First-principles data

r2SCAN ΔSCF with a full core hole run on Si–NH–Si dimer with NC on the left Si atom and H on the right finished: N 1s shift = -0.80 eV, Si 2p shift of the left atom = 1.33 eV
DFT (PBE) run on intermetallic BaIr2Al2 (space group P4/nmm, tetragonal) finished: volume = 20.4 Å³ per atom
r2SCAN+rVV10 run on Cl2NbO (space group C2, monoclinic) finished: density = 3.71 g/cm³, energy above competing phases = -37 meV/atom, cohesive energy = 5.19 eV/atom
VASP (PBEsol with hybrid band edges) run on WS2 with 30% MoS2, doped with 10^20.7 cm⁻³ Nb, grown at 900 °C with anion share 1 and 10^−4 bar of hydrogen, annealed at 550 °C (remark: hydrogen from H2 or its compound with the anion, whichever gives it the lower chemical potential) finished: log10 of the holes per cm³ = 20.70, log10 of the solubility per cm³ = 20.40, supersaturation = 0.300 eV
ΔSCF r2SCAN with Berry-phase dipoles run on negatively charged NV center in cubic SiC with Ge at three cap sites and strain components of −2%, −2% and +0.5% finished: Stark dipole along z = 1.23 D
DFT (PBE) run on L10 PtV finished: net moment = 0.00 μB per atom
r2SCAN meta-GGA run on Zr2Os3Ir (space group P63/mmc) finished: energy of formation = -0.53 eV per atom
HSE06 hybrid DFT run on Sr3In2O5Br2 (space group I4/mmm) finished: calculated least direct gap = 4.22 eV